Calculated properties

r2SCAN gives InAs [F-43m] (in shear on (110) along [1-10], other stresses relaxed) a Cauchy shear stress at 42% shear strain of 4.66 GPa, a Cauchy shear stress at 45.5% shear strain of 4.64 GPa, a Cauchy shear stress at 49% shear strain of 4.64 GPa and a Cauchy shear stress at 52.5% shear strain of 4.41 GPa.